Calculated properties

NbPt2 (Fd-3m), on the lattice of NbCo2 by HSE06 → density of states within about 0.2 eV of the Fermi level 0.716 states/eV per atom
Sc2N (R-3m) by rMS-RPBEl → density of states within about 0.2 eV of the Fermi level 0.747 states/eV per atom, energy relative to the P63mc structure 3.20 meV/atom
Rh3Pt (I4/mmm) by r2SCAN → density of states within about 0.2 eV of the Fermi level 1.431 states/eV per atom, mean Fermi velocity 4.196 10⁵ m/s, Drude plasma energy (mean over directions) 8.917 eV, Drude plasma energy (in the basal plane) 9.083 eV, Drude plasma energy (along c) 8.577 eV, resistivity times mean free path, ρλ (mean over directions) 3.658 10⁻¹⁶ Ω m²
La3Cd2 (I4/mmm) by r2SCAN+SOC → density of states within about 0.2 eV of the Fermi level 1.267 states/eV per atom